Simulation summary

## BiSb3Se2Te4 (Cm, monoclinic)
PBE+D3(BJ) results
average layer spacing d_avg: 9.808 Å

## Ge2BiSb3Te8 (Cm)
rev-vdW-DF2 results
average layer spacing d_avg: 13.82 Å

## TiSnS4 (C2/m, monoclinic)
PBE+D3(BJ) results
average layer spacing d_avg: 5.561 Å

## Ta2PdSe6 (C2/m, monoclinic)
PBE+D3(BJ) results
average layer spacing d_avg: 6.048 Å

## HgPSe3 (C2/c, monoclinic)
r2SCAN+D3(BJ) results
average layer spacing d_avg: 6.774 Å

## Mo2ReS6 (Cm, monoclinic)
PBE+D3(BJ) results
average layer spacing d_avg: 5.982 Å

## Bi2Sb2Se3Te3 (Cm, monoclinic)
PBE+D3(BJ) results
average layer spacing d_avg: 9.752 Å

## HfPtSSe3 (Cm)
PBE+D3(BJ) results
average layer spacing d_avg: 5.863 Å